DFT results

Task: estimate the DFT-PBEsol result for Ti3Nb2Ru5(101) (P4/mmm, no. 123) (9.0 Å slab).
Answer: γ_surf 3.00 J/m^2

Task: estimate the DFT-PBEsol result for Pt4Au5 (I4/mmm).
Answer: frequency of the lowest Γ-point optical mode (negative values denote imaginary frequencies) 79.45 1/cm

Task: estimate the rev-vdW-DF2 result for a Ta-on-Ti substitution in ZrTi2Te6 (P-31m, no. 162) (substitution level 1/6).
Answer: DOS within ~0.4 eV of EF 0.523 states/eV per atom

Task: estimate the MACE-MPA-0 (machine-learned potential) result for LiBeAs (P6_3mc, no. 186).
Answer: frequency of the lowest Γ-point optical mode (negative values denote imaginary frequencies) 133.9 1/cm

Q: What does PBEsol+DMFT give for VNiGa(11-20) (P-6m2, no. 187) (4.1 Å slab)?
A: The theoretical band gap is 0.00 eV.

Task: estimate the MS-B86bl result for Rh3Co7 (P-6m2, no. 187).
Answer: DOS within ~0.4 eV of EF 0.970 states/eV per atom, spin polarization ratio near the Fermi energy -32.19 % and max. atomic spin moment ms 1.910 Bohr magnetons

Task: estimate the DFT (r2SCAN) result for TiSiGe(010) (Fdd2, no. 43) (8.6 Å slab).
Answer: γ_surf 1.83 J/m^2

Q: What does DFT (r2SCAN) give for Zr3Ir2AuAl3 (P-62m, no. 189)?
A: The average volume per atom is 17.7 Å³ per atom.